Simulation summary

ZrTaAg (#129) | DFT-r2SCAN | volume: 19.2 Å³/atom
HTB-iron(III) fluoride (#63) | r2SCAN+U | computed band gap: 3.75 eV